Calculated properties

SiO2(010) (Cc), film 8.8 angstroms in thickness
functional: HSE06@PBE
ionization potential: 7.95 eV
experiment: SiO2 (amorphous): ionisation energy 9.4 eV

Sn4Ni3(001) (C2/m), film 10.2 angstroms in thickness
functional: PBE
mean distance to the nearest neighbour: 2.569 Å
distance between the film's outermost nuclei: 8.264 Å
shortest distance between two atoms: 2.492 Å

VMoN2 (P63/mmc), Co substituting for V, 1 in 8
functional: r2SCAN+rVV10
remark: doubtful
substitution energy: 4.07 eV

alpha-SnO (P4/nmm), neutral O vacancy (VO), biaxially strained by +0.5% in the (001) plane, cell of 32 atoms
functional: r2SCAN
density of states within about 0.4 eV of the Fermi level: 0.037 states/eV per atom